Simulation summary

At the r2SCAN+rVV10 level, a neutral Mg atom on Al's site in clean (11-20) AlN (A_cell = 1.07 nm²) shows a mean length of the Mg atom's bonds to the host (in the top atomic layer) of 2.02 Å, a mean length of the Mg atom's bonds to the host (in the second atomic layer) of 2.04 Å, a mean length of the Mg atom's bonds to the host (in the fourth atomic layer) of 2.04 Å and a mean length of the Mg atom's bonds to the host (in the fifth atomic layer) of 2.04 Å.